Computed values

Mg2AgAlTe4 (space group I-42m) by SCAN+rVV10 → calculated largest energy gap near the Fermi level 2.122 eV, calculated ε(lowest unoccupied) − ε(highest occupied) 2.122 eV
Cu2ZnSiS4 (space group Pmn21), I substituting for S (site 1 of 3), 6.25% I by DD-r2SCANH (remark: doubtful) → calculated largest energy gap near the Fermi level 1.268 eV; vs experimental value: undoped Cu2ZnSiS4 (orthorhombic, wurtzite-derived, Pmn21): band gap 3.25 eV